Calculated properties

At the DFT-HSE06 level, the (100) surface of In8Al (I4/mmm) (15.2 Å film) (remark: doubtful: it includes the strain energy of another functional's geometry) shows a surface energy γ of 0.4 J/m2.
According to DFT-HSE06, a (100)-oriented Sr2CoPtO6 surface (I4/m, No. 87) (7.9 Å thick film) (remark: doubtful: it includes the strain energy of another functional's geometry) has a surface energy γ of 0.9 J/m2.
At the SevenNet-l3i5 (machine-learned potential) level, a (110)-oriented Hf3Mn2Pd surface (P4/mmm, No. 123) (4.5 Å thick film) shows a surface energy γ of 1.4 J/m2.
According to DFT-HSE06, a (10-10)-oriented FrRb2Br3 surface (P-3m1, No. 164) (4.3 Å thick film) has a surface energy γ of 0.2 J/m2.
At the DFT-r2SCAN level, the (101) surface of Rh2In2Sn (P4/mbm) (11.4 Å film) shows a surface energy γ of 1.1 J/m2.
At the DFT-HSE06 level, a (11-20)-oriented Ba2AuSi surface (R3m, No. 160) (8.9 Å thick film) (remark: doubtful: it includes the strain energy of another functional's geometry) shows a surface energy γ of 0.5 J/m2.
At the PET-OMAD-S (machine-learned potential) level, a (010)-oriented Ca3Pd2Sn3 surface (C2/m, No. 12) (9.2 Å thick film) (remark: doubtful: the cells may differ in a second way, such as a distortion that only some of them made, so their differences needn't come from the stated change) shows a surface energy γ of 0.9 J/m2.
At the DFT-HSE06 level, a (001)-oriented ZrTiN surface (C2/m, No. 12) (9.9 Å thick film) (remark: doubtful: it includes the strain energy of another functional's geometry) shows a surface energy γ of 1.8 J/m2.
According to DFT-HSE06, a (110)-oriented RbKNaSb surface (F-43m, No. 216) (11.5 Å thick film) has a surface energy γ of 0.3 J/m2.
At the DFT-r2SCAN level, a (010)-oriented Hf2CuGe surface (P2_1/m, No. 11) (11.2 Å thick film) shows a surface energy γ of 2.1 J/m2.
At the DFT-HSE06 level, the (110) surface of Nb4Ru5Zn (P4/mmm) (8.9 Å film) (remark: doubtful: it includes the strain energy of another functional's geometry) shows a surface energy γ of 2.1 J/m2.
According to DFT-r2SCAN, a (010)-oriented NbW surface (Cmmm, No. 65) (4.5 Å thick film) has a surface energy γ of 2.8 J/m2.
According to N12-SX, a (100)-oriented Cs2MgSnTe4 surface (I-42m, No. 121) (4.5 Å thick film) (remark: doubtful: it includes the strain energy of another functional's geometry) has a surface energy γ of 0.2 J/m2.
At the DFT-PBEsol level, a (11-20)-oriented Mg2InN surface (R-3m, No. 166) (4.8 Å thick film) shows a surface energy γ of 1.3 J/m2.
At the DFT-PBEsol level, a (001)-oriented CaCo4Sn6 surface (I-42m, No. 121) (4.6 Å thick film) shows a surface energy γ of 1.3 J/m2.
According to MACE-MPA-0 (machine-learned potential), the (010) surface of TiMoTaC3 (C2/m) (13.9 Å film) has a surface energy γ of 3.0 J/m2.
According to GAM, a (001)-oriented CoAg2Cu2 surface (I4/mmm, No. 139) (9.0 Å thick film) (remark: doubtful: it includes the strain energy of another functional's geometry) has a surface energy γ of 0.7 J/m2.
At the DFT-HSE06 level, a (101)-oriented Cs2PoCl2Br4 surface (I4/mmm, No. 139) (6.3 Å thick film) shows a surface energy γ of 0.0 J/m2.
According to r2SCAN+SOC, a (101)-oriented Pt4Sn surface (I4/m, No. 87) (10.2 Å thick film) (remark: doubtful: it includes the strain energy of another functional's geometry) has a surface energy γ of 1.5 J/m2.
According to r2SCAN+rVV10, a (010)-oriented RuNi5 surface (Pmmn, No. 59) (7.5 Å thick film) (remark: doubtful: it includes the strain energy of another functional's geometry) has a surface energy γ of 2.7 J/m2.
At the DFT-HSE06 level, a (100)-oriented double perovskite Cs2AgAuCl6 surface (I4/mmm, No. 139) (14.4 Å thick film) shows a surface energy γ of 0.1 J/m2.
According to MACE-MPA-0+D3(BJ) (machine-learned potential), a (100)-oriented InRhO3 perovskite surface (10.8 Å thick film) has a surface energy γ of 1.4 J/m2.
According to PET-OMat-S (machine-learned potential), a (100)-oriented Ca4GeS5 surface (I4, No. 79) (8.9 Å thick film) has a surface energy γ of 0.5 J/m2.
According to DFT-r2SCAN, a (010)-oriented Cs2In2As2O surface (C2/m, No. 12) (8.7 Å thick film) has a surface energy γ of 0.5 J/m2.